{"formula": "Cu3LaTe3", "sg": "R-3", "xc": "r2SCAN+rVV10", "remark": "without LO-TO splitting", "highest-frequency Γ mode without LO–TO splitting [cm^-1]": 177}